First-principles data

Formula	Case	Method	Remark	Work function shift ΔΦ on coating [eV]
bare Ru(0001)	ordered monolayer of the thiol C10H5F17S (R-SH → RS* + ½ H2, R = 1H,1H,2H,2H-perfluorodecyl), 2.27 molecules per nm², 1 per cell	optB88-vdW on rev-vdW-DF2 geometries	this kind of calculation missed its lab check; such changes were mostly too negative; noisy by about 0.05 eV	-0.33